Computed values

Formula & Symmetry & Method & Result \\
\hline
Fe$_5$Co$_4$Ge (iron cobalt germanide) & R$\bar{3}$m, No. 166 & r2SCAN & spectral bandwidth of optical hyperbolicity 0.00 eV; CIE 1976 a,b chroma 1; L* 79; color coordinate a* 0.00; b* color value (+ yellow, − blue) 1; smallest principal plasma frequency ħω_p 4.68 eV \\
CuSn$_2$Sb$_3$ (copper tin antimonide) & Cc, No. 9 & r²SCAN+rVV10 & spectral bandwidth of optical hyperbolicity 0.00 eV; CIE 1976 a,b chroma 2; L* 72.5; color coordinate a* -1; b* color value (+ yellow, − blue) -1; total solar absorptance of a smooth, flat surface 54 % \\
KAu3Sn3 & Pmmn & r2SCAN & spectral bandwidth of optical hyperbolicity 0.00 eV; CIE 1976 a,b chroma 1.7; L* 84; color coordinate a* 2; b* color value (+ yellow, − blue) 0.0; smallest principal plasma frequency ħω_p 3.71 eV \\
Hf$_4$CoN$_2$ (hafnium cobalt nitride) & Cmcm, No. 63 & r2SCAN & spectral bandwidth of optical hyperbolicity 0.00 eV; CIE 1976 a,b chroma 2; L* 73; color coordinate a* -1; b* color value (+ yellow, − blue) 2.1; smallest principal plasma frequency ħω_p 1.51 eV \\
Ba$_3$Al$_3$Si$_2$ (barium aluminum silicide) & Cmcm, No. 63 & r2SCAN & spectral bandwidth of optical hyperbolicity 0.22 eV; CIE 1976 a,b chroma 1; L* 71; color coordinate a* 1; b* color value (+ yellow, − blue) 1; smallest principal plasma frequency ħω_p 1.19 eV \\
Bi4AsSe7 & P-3m1 & r2SCAN & spectral bandwidth of optical hyperbolicity 0.00 eV; CIE 1976 a,b chroma 5; L* 82; color coordinate a* -2; b* color value (+ yellow, − blue) -4; smallest principal plasma frequency ħω_p 0.84 eV \\
Ba$_4$Nb$_{25}$O$_{40}$ (barium niobium oxide) & P2/m, No. 10 & r2SCAN & spectral bandwidth of optical hyperbolicity 0.00 eV; CIE 1976 a,b chroma 5; L* 67; color coordinate a* -2; b* color value (+ yellow, − blue) 4; smallest principal plasma frequency ħω_p 1.39 eV \\
Y$_5$InTe$_4$ (yttrium indium telluride) & I4/m, No. 87 & r²SCAN+rVV10 & spectral bandwidth of optical hyperbolicity 0.00 eV; CIE 1976 a,b chroma 9; L* 66.4; color coordinate a* 0.00; b* color value (+ yellow, − blue) 9; smallest principal plasma frequency ħω_p 3.33 eV \\
T2-Mo$_5$SiB$_2$ & - & r2SCAN & spectral bandwidth of optical hyperbolicity 0.00 eV; CIE 1976 a,b chroma 8; L* 79; color coordinate a* 4; b* color value (+ yellow, − blue) 7; smallest principal plasma frequency ħω_p 4.61 eV \\
YCu$_2$Si$_2$ (yttrium copper silicide) & I4/mmm, No. 139 & r²SCAN+rVV10 & spectral bandwidth of optical hyperbolicity 0.00 eV; CIE 1976 a,b chroma 5; L* 75; color coordinate a* 5; b* color value (+ yellow, − blue) 0.0; smallest principal plasma frequency ħω_p 5.01 eV \\
Ti$_3$ON & R3c, No. 161 & r2SCAN & spectral bandwidth of optical hyperbolicity 0.00 eV; CIE 1976 a,b chroma 1; L* 76; color coordinate a* 0.00; b* color value (+ yellow, − blue) 0.0; smallest principal plasma frequency ħω_p 2.99 eV \\
Ti$_3$CO$_2$ & Fddd, No. 70 & r2SCAN & spectral bandwidth of optical hyperbolicity 0.00 eV; CIE 1976 a,b chroma 9; L* 85.7; color coordinate a* -1; b* color value (+ yellow, − blue) 9; smallest principal plasma frequency ħω_p 2.44 eV \\
Hg$_5$Te$_4$Se & R3m, No. 160 & r²SCAN+rVV10 & spectral bandwidth of optical hyperbolicity 0.00 eV; CIE 1976 a,b chroma 7; L* 68; color coordinate a* 1; b* color value (+ yellow, − blue) 7; total solar absorptance of a smooth, flat surface 65 % \\
YRh$_2$Si (yttrium rhodium silicide) & P6$_3$/mmc, No. 194 & r2SCAN & spectral bandwidth of optical hyperbolicity 0.00 eV; CIE 1976 a,b chroma 4; L* 81.3; color coordinate a* 0.00; b* color value (+ yellow, − blue) 4; smallest principal plasma frequency ħω_p 1.82 eV \\
Zr$_5$Bi intermetallic & Cmmm, No. 65 & r2SCAN & spectral bandwidth of optical hyperbolicity 0.00 eV; CIE 1976 a,b chroma 3; L* 78; color coordinate a* -2; b* color value (+ yellow, − blue) -2; smallest principal plasma frequency ħω_p 2.69 eV \\
ZrNbN & P4/nmm & r2SCAN & spectral bandwidth of optical hyperbolicity 0.00 eV; CIE 1976 a,b chroma 16; L* 77.8; color coordinate a* 5; b* color value (+ yellow, − blue) 15; smallest principal plasma frequency ħω_p 4.10 eV \\